[HSE06] KNbWO6 (space group Ima2): calculated least direct gap = 4.67 eV
[r²SCAN] Ba3CuBeO5 (space group P21/m): calculated least direct gap = 1.73 eV
[HSE06] PbBiO2Br (space group P4/mmm): calculated least direct gap = 1.94 eV; vs observed: PbBiO2Br (I4/mmm): band gap = 2.47 eV
[HSE06] SrLu2O4 (space group P2/m): calculated least direct gap = 4.50 eV
[HSE06] CuHS (space group P213): calculated least direct gap = 3.36 eV
[r²SCAN] GdHfF7 (space group P21): calculated least direct gap = 6.51 eV
[HSE06] KAlCr2O8 (space group C2/m): calculated least direct gap = 3.78 eV
[HSE06] Mg2ThI6 (space group P3m1): calculated least direct gap = 1.36 eV